Computed values

The (332) surface of Cr9C7N2 [Immm] was studied in r2SCAN meta-GGA, where its surface energy equals 1.94 J/m².
The (11-22) surface of NiAs-type MgPo was studied in r²SCAN+rVV10, where its surface energy equals 0.50 J/m².
Within r2SCAN meta-GGA, the (11-20) surface of GeO [R3] is found to have a surface energy of 0.40 J/m².
Within r2SCAN meta-GGA, the (01-12) surface of rhombohedral Mg2AlB4O [R-3m] is found to have a surface energy of 1.91 J/m².
The (150) surface of YZn2Ga [Cmcm] was studied in r2SCAN meta-GGA, where its surface energy equals 1.18 J/m².
Within r2SCAN meta-GGA, the (210) surface of orthorhombic CaGa2N2 [Pnnm] is found to have a surface energy of 1.30 J/m².
Within r²SCAN+rVV10, the (001) surface of monoclinic Te3Se3 [Cm] is found to have a surface energy of 0.16 J/m².
The (111) surface of monoclinic NaRuO2 [C2/m] was studied in r2SCAN meta-GGA, where its surface energy equals 0.99 J/m².